- PdNi2 (space group P-3m1, No. 164): PET-OMat-S (machine-learned potential) shear modulus (VRH average) 76.79 GPa, Hill Young's modulus E_H 202.6 GPa, single-crystal elastic constant C11 303.2 GPa, single-crystal elastic constant C12 139.2 GPa, single-crystal elastic constant C13 115.9 GPa, single-crystal elastic constant C33 332.9 GPa
- Ta2Nb2C3 (space group R3m): PET-OMAD-S (machine-learned potential) shear modulus (VRH average) 63.23 GPa, Hill Young's modulus E_H 174.8 GPa, single-crystal elastic constant C11 420.1 GPa, single-crystal elastic constant C12 146.6 GPa, single-crystal elastic constant C13 173.8 GPa, single-crystal elastic constant C33 407.2 GPa
- GaAl3As4 (space group Pm): PBEsol shear modulus (VRH average) 38.98 GPa, Hill Young's modulus E_H 98.99 GPa, VRH Poisson's ratio 0.270, theoretical Vickers hardness (H_v, empirical model) 5.886 GPa, polycrystalline longitudinal sound velocity 5.500 km/s, transverse wave speed c_T in a polycrystalline solid 3.088 km/s
- Si2GeC (space group I212121, No. 24): PET-OMat-S (machine-learned potential) shear modulus (VRH average) 91.66 GPa, Hill Young's modulus E_H 219.8 GPa, mixing energy relative to Si3Ge and GeC3 in the P-4m2 structure -58.53 meV/atom
- BaSrZrTiO6 (space group Pmm2): rigid-ion Morse (force field) (remark: doubtful) shear modulus (VRH average) 95.29 GPa, Hill Young's modulus E_H 241.3 GPa, maximum zone-centre vibrational frequency of the computational cell 900.9 cm-1, VRH Poisson's ratio 0.266, polycrystalline longitudinal sound velocity 7.269 km/s, transverse wave speed c_T in a polycrystalline solid 4.102 km/s
- Pb2Cd2Sn2TeSe5 (space group Cm, No. 8): PET-OMat-S (machine-learned potential) shear modulus (VRH average) 16.69 GPa, Hill Young's modulus E_H 43.53 GPa, maximum zone-centre vibrational frequency of the computational cell 141.8 cm-1, mixing energy relative to PbCdSnTe3 and PbCdSnSe3 in the Cm structure 0.036 meV/atom, VRH Poisson's ratio 0.304, polycrystalline longitudinal sound velocity 2.941 km/s
- Co4Mn3WP4 (space group Pm): MACE-MPA-0 (machine-learned potential) shear modulus (VRH average) 100.6 GPa, Hill Young's modulus E_H 244.1 GPa, maximum zone-centre vibrational frequency of the computational cell 413.2 cm-1, mixing energy relative to CoWP and CoMnP in the Pnma structure 8.630 meV/atom
- Ag2CuSn (space group Pm, No. 6): MACE-MPA-0 (machine-learned potential) shear modulus (VRH average) 18.47 GPa, Hill Young's modulus E_H 51.13 GPa, VRH Poisson's ratio 0.384, polycrystalline longitudinal sound velocity 3.258 km/s, transverse wave speed c_T in a polycrystalline solid 1.412 km/s, Θ_D (elastic) 181.8 K
- Cd4TeSe3 (space group P-43m, No. 215): Stillinger-Weber (force field) shear modulus (VRH average) 27.56 GPa, Hill Young's modulus E_H 69.97 GPa, mixing energy relative to CdTe and CdSe in the F-43m structure 12.69 meV/atom, VRH Poisson's ratio 0.269, polycrystalline longitudinal sound velocity 3.882 km/s, transverse wave speed c_T in a polycrystalline solid 2.182 km/s
- CoIr3 (space group Pm-3m, No. 221): PET-OMat-S (machine-learned potential) shear modulus (VRH average) 167.9 GPa, Hill Young's modulus E_H 417.5 GPa, alloy formation energy referenced to the Fm-3m phases of iridium and cobalt 33.81 meV/atom, VRH Poisson's ratio 0.243, polycrystalline longitudinal sound velocity 5.060 km/s, transverse wave speed c_T in a polycrystalline solid 2.947 km/s
- InGaSSe (space group P-3m1, No. 164): PBE+D3(BJ) shear modulus (VRH average) 17.64 GPa, Hill Young's modulus E_H 44.47 GPa, single-crystal elastic constant C11 80.44 GPa, single-crystal elastic constant C12 24.46 GPa, single-crystal elastic constant C13 12.20 GPa
- In4GaSb5 (space group I-4m2, No. 119): MACE-MPA-0 (machine-learned potential) shear modulus (VRH average) 18.59 GPa, Hill Young's modulus E_H 48.63 GPa, single-crystal elastic constant C11 73.16 GPa, single-crystal elastic constant C12 17.62 GPa, single-crystal elastic constant C13 35.31 GPa, single-crystal elastic constant C33 57.64 GPa
- NiIn2 (space group I4/mcm): PET-OMat-S (machine-learned potential) shear modulus (VRH average) 21.14 GPa, Hill Young's modulus E_H 56.47 GPa, single-crystal elastic constant C11 105.4 GPa, single-crystal elastic constant C12 61.42 GPa, single-crystal elastic constant C13 43.64 GPa, single-crystal elastic constant C33 54.07 GPa
- CuAgI2 (space group P-4m2, No. 115): GFN1-xTB (tight binding) shear modulus (VRH average) 12.45 GPa, Hill Young's modulus E_H 34.33 GPa, maximum zone-centre vibrational frequency of the computational cell 177.4 cm-1
- ZnCd4S4Te (space group I-4m2, No. 119): PET-OMat-S (machine-learned potential) shear modulus (VRH average) 17.96 GPa, Hill Young's modulus E_H 48.20 GPa, single-crystal elastic constant C11 80.41 GPa, single-crystal elastic constant C12 27.78 GPa, single-crystal elastic constant C13 44.07 GPa, single-crystal elastic constant C33 64.84 GPa
- LuInTa2O8 (space group P2): SevenNet-l3i5 (machine-learned potential) shear modulus (VRH average) 61.41 GPa, Hill Young's modulus E_H 162.8 GPa, maximum zone-centre vibrational frequency of the computational cell 785.4 cm-1, mixing energy relative to InTaO4 and LuTaO4 in the P2/c structure 0.629 meV/atom, VRH Poisson's ratio 0.325, polycrystalline longitudinal sound velocity 5.265 km/s
- Ni2Al5 (space group P63/mmc, No. 194): SevenNet-l3i5 (machine-learned potential) shear modulus (VRH average) 37.17 GPa, Hill Young's modulus E_H 100.5 GPa, single-crystal elastic constant C11 146.1 GPa, single-crystal elastic constant C12 79.98 GPa, single-crystal elastic constant C13 98.35 GPa, single-crystal elastic constant C33 198.5 GPa
- WMoSe3S (space group P3m1, No. 156): r2SCAN+D3(BJ) shear modulus (VRH average) 39.19 GPa, Hill Young's modulus E_H 94.88 GPa, mixing energy relative to WMoSe4 and WMoS4 in the P-6m2 structure 14.89 meV/atom, VRH Poisson's ratio 0.211
- RbKSn2O3 (space group R-3m): MACE-MPA-0 (machine-learned potential) shear modulus (VRH average) 14.93 GPa, Hill Young's modulus E_H 36.69 GPa, single-crystal elastic constant C11 73.16 GPa, single-crystal elastic constant C12 17.90 GPa, single-crystal elastic constant C13 2.60 GPa, single-crystal elastic constant C33 32.17 GPa
- Na4HF3 (space group Pm-3m, No. 221): PBEsol shear modulus (VRH average) 28.68 GPa, Hill Young's modulus E_H 70.25 GPa, mixing energy relative to NaF and NaH in the Fm-3m structure 3.896 meV/atom, VRH Poisson's ratio 0.225, polycrystalline longitudinal sound velocity 5.727 km/s, transverse wave speed c_T in a polycrystalline solid 3.412 km/s
- In2Ga3AlAsP5 (space group P1): GFN1-xTB (tight binding) shear modulus (VRH average) 32.90 GPa, Hill Young's modulus E_H 85.36 GPa, maximum zone-centre vibrational frequency of the computational cell 390.0 cm-1, VRH Poisson's ratio 0.297, theoretical Vickers hardness (H_v, empirical model) 4.968 GPa, polycrystalline longitudinal sound velocity 5.250 km/s
- Ca2SnO4 (space group Pbam, No. 55): r2SCAN+rVV10 shear modulus (VRH average) 72.64 GPa, Hill Young's modulus E_H 185.0 GPa, VRH Poisson's ratio 0.273, polycrystalline longitudinal sound velocity 6.940 km/s, transverse wave speed c_T in a polycrystalline solid 3.876 km/s, Θ_D (elastic) 547.8 K
- CaMg2I6 (space group C2/m, No. 12): PBE+D3(BJ) shear modulus (VRH average) 9.45 GPa, Hill Young's modulus E_H 23.73 GPa, VRH Poisson's ratio 0.256
- HfTiCl8 (space group P2): optB88-vdW shear modulus (VRH average) 9.71 GPa, Hill Young's modulus E_H 24.67 GPa, maximum zone-centre vibrational frequency of the computational cell 446.2 cm-1, mixing energy relative to HfCl4 and TiCl4 in the P2/c structure -0.599 meV/atom